First-principles data

Crystal; Space group; Case; Method; Result
Ag₄Pt₃; R3̄m; spin-orbit: if heavy; the Boltzmann equation for a metal (on r2SCAN's electron-phonon coupling, with PBEsol's spin-orbit correction); "phonon-limited resistivity at 300 K in r2SCAN, with any correction for spin-orbit coupling 5.50 μΩ cm; phonon-limited resistivity at 300 K along the best direction 4.52 μΩ cm; ratio of the highest to the lowest resistivity by direction 2.15; mean free path of electrons at 300 K in r2SCAN, with any correction for spin-orbit coupling 22.1 nm; Drude lifetime of the electrons at 300 K in r2SCAN, with any correction for spin-orbit coupling 23.2 fs; resistivity at 300 K of a square wire 8 nm wide in r2SCAN, with any correction for spin-orbit coupling 10.2 μΩ cm"
Sc4GaS3; Cmmm; spin-orbit: if heavy; phonons alone in r2SCAN, at 300 K; "phonon-limited resistivity at 300 K in r2SCAN, with any correction for spin-orbit coupling 31.32 μΩ cm; mean free path of electrons at 300 K in r2SCAN, with any correction for spin-orbit coupling 6.6 nm"
Y4InSe3; R-3m; spin-orbit: if heavy; phonons alone in r2SCAN, at 300 K; "phonon-limited resistivity at 300 K in r2SCAN, with any correction for spin-orbit coupling 70.93 μΩ cm; mean free path of electrons at 300 K in r2SCAN, with any correction for spin-orbit coupling 3.3 nm"
Nb₃TiC₄; R3̄m; spin-orbit: if heavy; phonons alone in r2SCAN, at 300 K; "phonon-limited resistivity at 300 K in r2SCAN, with any correction for spin-orbit coupling 25.76 μΩ cm; mean free path of electrons at 300 K in r2SCAN, with any correction for spin-orbit coupling 3.7 nm"
Bi₃Sc₄Se; P4/mmm; spin-orbit: if heavy; the Boltzmann equation for a metal (on r2SCAN's electron-phonon coupling, with PBEsol's spin-orbit correction); "phonon-limited resistivity at 300 K in r2SCAN, with any correction for spin-orbit coupling 69.71 μΩ cm; phonon-limited resistivity at 300 K along the best direction in r2SCAN, with any correction for spin-orbit coupling 68.36 μΩ cm; ratio of the highest to the lowest resistivity by direction in r2SCAN, with any correction for spin-orbit coupling 1.06; mean free path of electrons at 300 K in r2SCAN, with any correction for spin-orbit coupling 5.0 nm; Drude lifetime of the electrons at 300 K in r2SCAN, with any correction for spin-orbit coupling 9.1 fs; resistivity at 300 K of a square wire 8 nm wide in r2SCAN, with any correction for spin-orbit coupling 101.7 μΩ cm"
BaZr4Te8; P-3m1; spin-orbit: if heavy; the Boltzmann equation for a metal (on r2SCAN's electron-phonon coupling, with PBEsol's spin-orbit correction); "phonon-limited resistivity at 300 K in r2SCAN, with any correction for spin-orbit coupling 128.80 μΩ cm; phonon-limited resistivity at 300 K along the best direction 86.45 μΩ cm; ratio of the highest to the lowest resistivity by direction 73.53; mean free path of electrons at 300 K in r2SCAN, with any correction for spin-orbit coupling 3.3 nm; Drude lifetime of the electrons at 300 K in r2SCAN, with any correction for spin-orbit coupling 6.2 fs; resistivity at 300 K of a square wire 8 nm wide in r2SCAN, with any correction for spin-orbit coupling 106.6 μΩ cm"
Pt₂LaCaP₂; P6̄m2; spin-orbit: if heavy; the Boltzmann equation for a metal (on r2SCAN's electron-phonon coupling, with PBEsol's spin-orbit correction); "phonon-limited resistivity at 300 K in r2SCAN, with any correction for spin-orbit coupling 23.46 μΩ cm; phonon-limited resistivity at 300 K along the best direction in r2SCAN, with any correction for spin-orbit coupling 16.44 μΩ cm; ratio of the highest to the lowest resistivity by direction in r2SCAN, with any correction for spin-orbit coupling 9.73; mean free path of electrons at 300 K in r2SCAN, with any correction for spin-orbit coupling 9.0 nm; Drude lifetime of the electrons at 300 K in r2SCAN, with any correction for spin-orbit coupling 12.6 fs; resistivity at 300 K of a square wire 8 nm wide in r2SCAN, with any correction for spin-orbit coupling 27.7 μΩ cm"
Sc₃Th₅; Cmmm; spin-orbit: if heavy; the Boltzmann equation for a metal (on r2SCAN's electron-phonon coupling, with PBEsol's spin-orbit correction); "phonon-limited resistivity at 300 K in r2SCAN, with any correction for spin-orbit coupling 96.28 μΩ cm; phonon-limited resistivity at 300 K along the best direction in r2SCAN, with any correction for spin-orbit coupling 87.10 μΩ cm; ratio of the highest to the lowest resistivity by direction in r2SCAN, with any correction for spin-orbit coupling 1.34; mean free path of electrons at 300 K in r2SCAN, with any correction for spin-orbit coupling 2.0 nm; Drude lifetime of the electrons at 300 K in r2SCAN, with any correction for spin-orbit coupling 5.4 fs; resistivity at 300 K of a square wire 8 nm wide in r2SCAN, with any correction for spin-orbit coupling 108.8 μΩ cm"
NbTa; Pm3̄m; spin-orbit: if heavy; the Boltzmann equation for a metal (on r2SCAN's electron-phonon coupling, with PBEsol's spin-orbit correction); "phonon-limited resistivity at 300 K in r2SCAN, with any correction for spin-orbit coupling 17.31 μΩ cm; phonon-limited resistivity at 300 K along the best direction 17.31 μΩ cm; ratio of the highest to the lowest resistivity by direction 1.00; mean free path of electrons at 300 K in r2SCAN, with any correction for spin-orbit coupling 2.7 nm; Drude lifetime of the electrons at 300 K in r2SCAN, with any correction for spin-orbit coupling 3.7 fs; resistivity at 300 K of a square wire 8 nm wide in r2SCAN, with any correction for spin-orbit coupling 22.6 μΩ cm"
Cu8In; P-31m; spin-orbit: if heavy; phonons alone in r2SCAN, at 300 K; "phonon-limited resistivity at 300 K in r2SCAN, with any correction for spin-orbit coupling 3.69 μΩ cm; mean free path of electrons at 300 K in r2SCAN, with any correction for spin-orbit coupling 22.2 nm"
Ga₂Cu₃Ba; Cmmm; spin-orbit: if heavy; phonons alone in r2SCAN, at 300 K; "phonon-limited resistivity at 300 K in r2SCAN, with any correction for spin-orbit coupling 25.38 μΩ cm; mean free path of electrons at 300 K in r2SCAN, with any correction for spin-orbit coupling 4.8 nm"
Zr₂ScN₃; C2/m; spin-orbit: if heavy; phonons alone in r2SCAN, at 300 K; "phonon-limited resistivity at 300 K in r2SCAN, with any correction for spin-orbit coupling 16.96 μΩ cm; mean free path of electrons at 300 K in r2SCAN, with any correction for spin-orbit coupling 6.4 nm"
In₃Mg₅; Cmmm; spin-orbit: if heavy; phonons alone in r2SCAN, at 300 K; "phonon-limited resistivity at 300 K in r2SCAN, with any correction for spin-orbit coupling 8.47 μΩ cm; mean free path of electrons at 300 K in r2SCAN, with any correction for spin-orbit coupling 12.9 nm"
Cu₂RuY₃; P3̄m1; spin-orbit: if heavy; phonons alone in r2SCAN, at 300 K; "phonon-limited resistivity at 300 K in r2SCAN, with any correction for spin-orbit coupling 18.18 μΩ cm; mean free path of electrons at 300 K in r2SCAN, with any correction for spin-orbit coupling 6.4 nm"
Ti₅O₂; C2/m; spin-orbit: if heavy; phonons alone in r2SCAN, at 300 K; "phonon-limited resistivity at 300 K in r2SCAN, with any correction for spin-orbit coupling 48.02 μΩ cm; mean free path of electrons at 300 K in r2SCAN, with any correction for spin-orbit coupling 4.6 nm"
Zr₃O; R3̄c; spin-orbit: if heavy; phonons alone in r2SCAN, at 300 K; "phonon-limited resistivity at 300 K in r2SCAN, with any correction for spin-orbit coupling 57.49 μΩ cm; mean free path of electrons at 300 K in r2SCAN, with any correction for spin-orbit coupling 6.2 nm"